1. α-Ga2O3 (R-3c) with Nb on 1.56% of the Ga sites (6.5×10²⁰ cm⁻³), periodic array of neutral dopants, at the undoped r2SCAN lattice, no spin-orbit coupling: r²SCAN (remark: not checked against measurements; dopant states pin the Fermi level, so the carrier count is an estimate) mean energy of the second-lowest minority-spin niobium d level in the conduction band above the valence band maximum 6.18 eV, lower edge of the second-lowest minority-spin Nb d band in the conduction band relative to the VBM 6.10 eV, second-lowest minority-spin Nb-d level in the conduction band, top edge vs. VBM 6.28 eV, occupied fraction of the second-lowest minority-spin Nb d-like level in the CB 0.0 %, Nb-projected weight of the second-lowest minority-spin Nb d level in the conduction band 54 %